At the HSE level, F replacing O complexed with Y replacing Zr in monoclinic ZrO₂ in P2₁/c, No. 14 (charge -1, spin 1/2, on the O site with 3 Zr at a mean 2.09 Å, about C1 symmetry, nucleus: Zr with 6 O at 2.09 to 2.30 Å and 1 F at 2.18 Å, with the most spin) (remark: hardly checked against measurements for such a metal; the orbital term is left out, and may be large; the isotropic part lacks core polarization) shows a ⁹¹Zr dipolar hyperfine term T (A∥ = a_iso + 2T) of -11.0 MHz. At the PBEsol on HSE06 geometries level, C replacing O complexed with W replacing Hf in HfZrO₄ in Pc, No. 7 (polar orthorhombic phase, Hf and Zr in alternate (001) planes, charge -1, spin 1/2, on the O site with 1 Hf and 2 Zr at a mean 2.11 Å, about C1 symmetry, nucleus: Zr with 6 O at 2.10 to 2.28 Å and 1 C at 2.15 Å, 3.53 Å from the atom with the most spin) (remark: hardly checked against measurements for such a metal; the isotropic part lacks core polarization) shows a ⁹¹Zr dipolar hyperfine term T (A∥ = a_iso + 2T) of 0.61 MHz.